First-principles data

crystal & symmetry & case & method & result \\
\hline
Cr7Ge & Pm-3 & +1% biaxial strain in the (001) plane, other dimensions held & DFT-PBEsol & DOS near E$_{F}$ (about ±0.2 eV) 0.925 states/eV per atom; elastic strain energy 4.490 meV atom⁻¹; mean biaxial stress (tension positive) 6.000 GPa \\
NiRh$_{2}$Al$_{3}$ & P$\bar{3}$m1 & - & rSCAN & DOS near E$_{F}$ (about ±0.2 eV) 0.605 states/eV per atom \\
2Ha-tantalum diselenide & - & ε_[1$\bar{1}$00] = +0.8%, uniaxial & HSE06+D3(BJ) & DOS near E$_{F}$ (about ±0.2 eV) 0.645 states/eV per atom; elastic strain energy 0.638 meV atom⁻¹; axial stress under uniaxial loading (tensile positive) 1.273 GPa \\
Ti$_{3}$Al$_{2}$ & R$\bar{3}$m & - & HSE03 & DOS near E$_{F}$ (about ±0.2 eV) 0.377 states/eV per atom; spin polarization near the Fermi level -24.22 %; maximum spin magnetic moment on a single atom 0.868 μ_B \\
Pt2In2Sn & P-3m1 & - & DFT-PBEsol & DOS near E$_{F}$ (about ±0.2 eV) 0.293 states/eV per atom; free-carrier plasma energy averaged over all directions 4.688 eV; ħω_p,ab 5.312 eV; bare c-axis plasma frequency ω$_{p}$,c 3.083 eV; bulk resistivity × MFP, directional mean 19.75 10⁻¹⁶ Ω m²; (ρλ)_ab 15.64 10⁻¹⁶ Ω m² \\
Lu2PtAl & Amm2 & - & hybrid DFT (HSE06) & DOS near E$_{F}$ (about ±0.2 eV) 0.703 states/eV per atom; mean magnitude of the group velocity on the Fermi surface 4.006 10⁵ m/s \\
Mo$_{2}$ZrCN$_{2}$ & P3m1 & lattice parameters set to Hf$_{2}$ZrCN$_{2}$ values & DFT (r2SCAN) & DOS near E$_{F}$ (about ±0.2 eV) 0.637 states/eV per atom \\
rhodium monophosphide & Cmcm & - & hybrid DFT (HSE06) & DOS near E$_{F}$ (about ±0.2 eV) 0.359 states/eV per atom; mean magnitude of the group velocity on the Fermi surface 4.670 10⁵ m/s \\
Zr4Ag3In & P4/mmm & - & hybrid DFT (HSE06) & DOS near E$_{F}$ (about ±0.2 eV) 0.869 states/eV per atom \\
Mg$_{2}$Sc$_{2}$Cu & I4/mmm & ε_[100] = -1.5%, uniaxial & DFT (LDA) & DOS near E$_{F}$ (about ±0.2 eV) 0.964 states/eV per atom \\
Ba$_{5}$In & P4/mmm & under biaxial strain of +2.4% in the (100) plane & TASK & DOS near E$_{F}$ (about ±0.2 eV) 1.120 states/eV per atom \\
HfMoN2 & Pmma & - & DFT (LDA) & DOS near E$_{F}$ (about ±0.2 eV) 0.313 states/eV per atom \\